## Pd [Fm-3m], (111) surface
DFT-r2SCAN results
surface energy per unit area: 1.55 J/m²
observed: Pd (fcc, Fm-3m): mean surface energy 2.1 J/m²

## K8LiAg7Bi8Cl40 [C2], (10-1) surface
DFT-r2SCAN results
remark: perhaps lowered by a distortion
surface energy per unit area: 0.19 J/m²

## Ba2MgAl7 [P-4m2], (112) surface
r2SCAN+rVV10 results
surface energy per unit area: 0.94 J/m²

## LiNb₂O₅ [Cmcm], (130) slab
DFT-r2SCAN results
surface energy per unit area: 0.95 J/m²

## Ta₂VOs [Fm3̄m], (111) slab
DFT-r2SCAN results
surface energy per unit area: 2.91 J/m²

## Ti₅Si₄ [Pnma], (101) slab
DFT-PBEsol results
surface energy per unit area: 2.19 J/m²

## GaSb15Br48 [Cm], (111) surface
r2SCAN+rVV10 results
surface energy per unit area: 0.16 J/m²

## CuInSeS [I2₁2₁2₁], (102) slab
r2SCAN+rVV10 results
surface energy per unit area: 0.64 J/m²